Crystal & Symmetry & Functional & Remark & Enthalpy of formation [eV atom⁻¹] \\
\hline
ordered Ti$_{0.8}$Zr$_{0.2}$Fe & P4/mmm, No. 123 & HSE06 & - & 0.1 \\
GeSc$_2$Te$_4$ & I$\bar{4}$m2, No. 119 & SevenNet-l3i5 (machine-learned potential) & doubtful: it includes the strain energy of another functional's geometry & -0.8 \\
K$_2$BaCd$_2$S$_4$ & C2/m, No. 12 & PBEsol+D3(BJ) & doubtful: it includes the strain energy of another functional's geometry & -1.2 \\
Nb$_2$WCo$_4$Ag & Pmmm, No. 47 & TM & doubtful: it includes the strain energy of another functional's geometry & 0.2 \\
AgPdAu2In & P3m1 & HSE06 & - & -0.2 \\
CrTeBr & R3m, No. 160 & HSE06 & doubtful: it includes the strain energy of another functional's geometry & -0.8 \\
Ta$_2$Au$_2$C & R$\bar{3}$m, No. 166 & LDA & doubtful: it includes the strain energy of another functional's geometry & -0.4 \\
HfV$_2$In & P4/mmm, No. 123 & GGA-PBEsol & not the ground state; doubtful & 0.1 \\
LiBaSr$_3$B$_3$N$_6$ & R$\bar{3}$m, No. 166 & GGA-PBEsol & - & -1.1 \\
HfNb$_2$NiSi$_4$ & Pm, No. 6 & GGA-PBEsol & - & -0.6 \\
MgSe$_2$ & C2/c, No. 15 & HSE06 & doubtful: it includes the strain energy of another functional's geometry & -0.8 \\
HfZr$_2$Ga$_4$ & Immm, No. 71 & r²SCAN & - & -0.6 \\
Ti$_5$Fe$_4$Au & P4/mmm, No. 123 & GGA-PBEsol & - & -0.5 \\
PtCu$_2$Al & P4/mmm, No. 123 & MACE-MPA-0 (machine-learned potential) & - & -0.5 \\
ScInAlN$_3$ & P3m1, No. 156 & SevenNet-l3i5 (machine-learned potential) & - & -0.9 \\
Au$_8$In$_2$SnPbSb$_4$ & Cmmm, No. 65 & SevenNet-l3i5 (machine-learned potential) & - & -0.1 \\